DFT results

Cd5S2SeTe2 (R3m)
functional: PBEsol
remark: without LO-TO splitting
highest optical phonon frequency at Γ: 279 cm-1

K4CuAlF8 (C2/m)
functional: PBEsol
ΔHf: -2.7 eV per atom

β-Ge3N4 (P63/m), (0001)-oriented surface, 7.8 Å thick film
functional: HSE06@PBE
calculated band gap: 1.8 eV

Li3Cl2I (I4/mmm), (110)-oriented surface, 13.7 Å thick film
functional: PET-OMAD-S (machine-learned potential)
γ_surf: 0.0 J m-2

HfCoSi (F-43m), (110)-oriented surface, 6.1 Å thick film
functional: r2SCAN+rVV10
magnetic moment per atom: 0.1 μB/atom

InAlO3 (Cm)
functional: MACE-MPA-0 (machine-learned potential)
average volume per atom: 12 Å3/atom

Sn3S2Se4 (Cm), sheet, 1 layer
functional: PBEsol
remark: doubtful
electron affinity χ: 5.2 eV

YSc5N6 (C2/m), (100) surface, 14.6 Å film
functional: LDA
remark: doubtful: it includes the strain energy of another functional's geometry
γ_surf: 3.1 J m-2

HfGeTe4 (Cmc21), neutral vacant germanium site (Va_Ge), calculated in a cell of 36 atoms
functional: r2SCAN+rVV10
remark: doubtful: the moment doesn't fit the electron count, so bands are partly filled on this k-mesh
total spin moment per cell: 1 Bohr magnetons
largest atomic spin magnetic moment: 0.261 Bohr magnetons

Zn5S3Te2 (C2), (100)-oriented surface, 8.9 Å thick film
functional: r2SCAN
remark: doubtful: it includes the strain energy of another functional's geometry
γ_surf: 0.8 J m-2

alumotantite (AlTaO4)
functional: PBE0@PBE
calculated Eg (direct): 6.013 eV

Zr6CN5 (Cmmm), O substituting for N (site 3 of 3), 20% O
functional: PBE
density of electronic states g(E) within roughly 0.4 eV on either side of the Fermi level: 0.348 states/eV per atom

Ga6SeS5 (Cm)
functional: PBE+D3(BJ)
average volume per atom: 22 Å3/atom

Mn3FeRu2As3 (Amm2)
functional: LDA
density of electronic states g(E) within roughly 0.4 eV on either side of the Fermi level: 0.651 states/eV per atom
electron spin polarization in an energy window around EF: -34.78 %
largest atomic spin magnetic moment: 3.435 Bohr magnetons

Ta2NbN3 (Amm2)
functional: r2SCAN
density of electronic states g(E) within roughly 0.2 eV on either side of the Fermi level: 0.035 states/eV per atom

α-Si3N4 (P31c), neutral vacant nitrogen site (Va_N) (site 3 of 4), calculated in a cell of 28 atoms
functional: LDA
average outward movement of the atoms coordinating the defect site: -0.081 Å
greatest distance moved by any host atom: 0.229 Å